{"compound": "tetragonal rutile tin dioxide", "system": "Ca-on-Sn substitution, charge -1, spin 1/2, about Cs symmetry, nucleus: Sn with 6 O at 1.99 to 2.08 Å, 4.77 Å from the atom with the most spin", "method": "DD-PBE0 on HSE06 geometries", "atomic spin population (Voronoi partitioning) [electrons]": 0.000}
{"compound": "diamond cubic Si", "space_group": "Fd-3m", "system": "W on Si's site, charge -1, spin 1/2, about D2d symmetry, nucleus: Si with 3 Si at 2.35 to 2.36 Å and 1 W at 2.41 Å, 2.41 Å from the atom with the most spin, mean of 4 alike", "method": "r2SCAN on HSE06 geometries", "atomic spin population (Voronoi partitioning) [electrons]": 0.016}
{"compound": "3C-silicon carbide", "space_group": "F-43m, cubic", "system": "Ru-on-Si substitution, 3C polytype, charge +1, spin 1/2, about D2d symmetry, nucleus: C with 4 Si at 1.88 to 1.89 Å, 4.75 Å from the atom with the most spin, mean of 4 alike", "method": "r2SCAN on HSE06 geometries", "atomic spin population (Voronoi partitioning) [electrons]": 0.009}
{"compound": "β-silicon nitride", "system": "defect pair of a Si-on-N antisite defect and a Ti-on-Si substitution, charge +2, spin 3/2, on the N site with 3 Si at a mean 1.74 Å, about Cs symmetry, nucleus: Si with 4 N at 1.71 to 1.78 Å, 3.09 Å from the atom with the most spin, mean of 2 alike", "method": "HSE06", "remark": "the ground state is unsure", "atomic spin population (Voronoi partitioning) [electrons]": 0.009, "spin-up minus spin-down s occupation in the atom's PAW sphere [electrons]": 0.002, "site-projected net spin of p character (PAW sphere) [electrons]": 0.002, "integrated d spin density inside the atomic PAW sphere [electrons]": 0.002}
{"compound": "monoclinic hafnium oxide", "space_group": "P21/c, monoclinic", "system": "defect pair of a F-on-O substitution and an In-on-Hf substitution, charge -1, spin 1/2, on the O site with 3 Hf at a mean 2.08 Å, about C1 symmetry, nucleus: In with 6 O at 2.16 to 2.41 Å and 1 F at 2.28 Å, part of the defect and with the most spin", "method": "r2SCAN on HSE06 geometries", "remark": "this charge is never the stable one", "atomic spin population (Voronoi partitioning) [electrons]": 0.377}
{"compound": "baddeleyite (zirconia)", "system": "defect pair of a N-on-O substitution and a Ti-on-Zr substitution, charge +2, spin 1/2, on the O site with 3 Zr at a mean 2.09 Å, about C1 symmetry, nucleus: Ti with 6 O at 1.92 to 2.28 Å and 1 N at 2.02 Å, part of the defect, 2.02 Å from the atom with the most spin", "method": "DD-PBE0 on HSE06 geometries", "atomic spin population (Voronoi partitioning) [electrons]": -0.034}
{"compound": "ordered Hf0.5Zr0.5O2", "space_group": "Pc, monoclinic", "system": "Rh-on-Hf substitution, polar orthorhombic phase, Hf and Zr in alternate (001) planes, charge -2, spin 1/2, about C1 symmetry, nucleus: Rh with 5 O at 2.08 to 2.26 Å, part of the defect and with the most spin", "method": "HSE06", "atomic spin population (Voronoi partitioning) [electrons]": 0.834, "spin-up minus spin-down s occupation in the atom's PAW sphere [electrons]": 0.009, "site-projected net spin of p character (PAW sphere) [electrons]": 0.003, "integrated d spin density inside the atomic PAW sphere [electrons]": 0.777}
{"compound": "α-alumina", "system": "defect pair of a F-on-O substitution and a Zr-on-Al substitution, charge +1, spin 1/2, about C1 symmetry, nucleus: Zr with 5 O at 1.99 to 2.16 Å and 1 F at 2.12 Å, part of the defect and with the most spin", "method": "PBEsol on HSE06 geometries", "atomic spin population (Voronoi partitioning) [electrons]": 0.633}
{"compound": "alpha-germanium", "system": "defect pair of substitutional In and substitutional S, at the measured lattice, charge 0, spin 1/2, about C3v symmetry, nucleus: Ge with 3 Ge at 2.45 Å and 1 S at 2.47 Å, with the most spin, mean of 3 alike", "method": "DD-PBE0 on HSE06 geometries", "remark": "the cell is far too small for this state; sensitive to the k-mesh", "atomic spin population (Voronoi partitioning) [electrons]": 0.098}
{"compound": "hafnon (hafnium silicate)", "system": "defect pair of a B-on-Si substitution and H in an interstitial position, charge -1, spin 1/2, about C1 symmetry, nucleus: Si with 4 O at 1.65 to 1.69 Å, 2.49 Å from the atom with the most spin", "method": "r2SCAN on HSE06 geometries", "remark": "this charge is never the stable one", "atomic spin population (Voronoi partitioning) [electrons]": 0.143}
{"compound": "wurtzite gallium nitride", "space_group": "P63mc, hexagonal", "system": "defect pair of a Li-on-Ga substitution and a Si-on-Ga substitution, charge 0, spin 1/2, about Cs symmetry, nucleus: Si with 4 N at 1.73 to 1.79 Å, part of the defect, 5.13 Å from the atom with the most spin", "method": "DD-PBE0 on HSE06 geometries", "atomic spin population (Voronoi partitioning) [electrons]": 0.000}
{"compound": "argutite (germanium dioxide)", "system": "Pt-on-Ge substitution, charge +1, spin 1/2, about D2h symmetry, nucleus: O with 1 Pt at 1.91 Å and 2 Ge at 1.92 Å, 1.91 Å from the atom with the most spin, mean of 2 alike", "method": "r2SCAN on HSE06 geometries", "atomic spin population (Voronoi partitioning) [electrons]": 0.133}